Calculated properties

At the rev-vdW-DF2 level, an adlayer of CH on Al-terminated D023-ZrAl3(110) (1.47 nm² cell) (remark: not checked against measurements; lies above a mixture of thinner and denser layers in rev-vdW-DF2) shows a mean formation energy per adsorbate at 2.0 per nm², against CH4(g) and H2(g) of 1.32 eV.